{"compound": "OH⁻-mediated Sc–O bond cleavage in the Sc(OH)2(H2O)-OSi(OH)3 cluster model of scandium silicate in aqueous solution", "system": "3 further explicit waters, etchant at 1 mol/L, hydrolysis", "method": "ωB97M-V/SMD//B3LYP-D4", "remark": "this method missed its lab check; the metal has fewer neighbors than in many solids, so may react far more easily than its film; the metal may hold too few waters; ωB97M-V's barriers on metals are below measured ones; forms with a further bridge, which can be much lower, were left out", "gas-phase electronic energy term in the Gibbs free energy barrier ΔG‡ at 25 °C [kJ mol⁻¹]": 48.0, "continuum solvation contribution to the Gibbs energy of activation at 25 °C [kJ mol⁻¹]": -15.7, "ZPE contribution to ΔG‡ at 25 °C [kJ mol⁻¹]": 1.5, "thermal enthalpy term in the activation free energy at 25 °C [kJ mol⁻¹]": -4.9, "entropy term (-TΔS) of the free energy barrier at 25 °C [kJ mol⁻¹]": 13.1}
{"compound": "pristine Pd(111)", "system": "C atom (in C6H5CoO; bonded to O and Co, and to Pd of the surface) of the adsorbed product of the step CoCp(CO)2 → Co(C5H5)(CO)* + CO*, coverage 0.95 per nm²", "method": "PBEsol ΔSCF on r²SCAN+rVV10 geometries", "remark": "not checked against measurements; may be in another magnetic state; the product may have lower forms", "C 1s binding energy shift vs. C bound to O and Co in gaseous CpCo(CO)2 (adsorbate-free surface's work function added) [eV]": -1.73}
{"compound": "HBr/α-cristobalite SiO2(101) with 4.9 Cl nm⁻²", "system": "coverage 0.61 per nm², intact", "method": "HSE06-D3//r²SCAN+rVV10", "remark": "not checked against measurements", "Ead (negative values indicate attraction to the surface) [eV]": -0.21}
{"compound": "beta-trisilicon tetranitride", "system": "complex of a carbon atom occupying a silicon lattice site and a titanium atom occupying a silicon lattice site, charge 0, atom: C with 4 N at 1.47 to 1.55 Å, part of the defect", "method": "PBEsol ΔSCF on r²SCAN geometries", "remark": "such values missed their lab check", "C 1s binding energy minus that of carbon substituting for silicon in charge state 0 [eV]": -0.15}